crystal & space group & system & functional & remark & result & observed \\
\hline
PbSnS2 & Pmc21 & - & hybrid DFT (HSE06) & - & computed energy gap 1.2 eV & PbSnS2 (Pnma): optical gap 1.05 eV \\
LaF$_{2}$ & P6$_{3}$/mmc & - & HSE06+D3 & - & maximum local magnetic moment 0.19 μB; net magnetization 0.00 T; ferromagnetic stabilization energy relative to the lowest competing magnetic order -24 meV per magnetic atom & - \\
CuSF & P-1 & (-111) surface & DFT (r2SCAN) & - & surface energy γ 0.3 J m⁻² & - \\
NbOF(10-13) slab & P6$_{3}$mc & - & r2SCAN+rVV10 & may be polar & surface energy γ 1.4 J m⁻² & - \\